First-principles data

- AlBAs₂ in P-4m2, +1.6% [001] uniaxial strain: PBEsol on HSE06 bands with spin–orbit coupling (remark: doubtful) hole mobility at 300 K (along the stress) 838.1 cm²/(V s)
- Al2PBi in I-42d, -3% uniaxial strain along [001]: PBEsol on HSE06 bands with spin–orbit coupling hole mobility at 300 K (along the stress) 1023 cm²/(V s)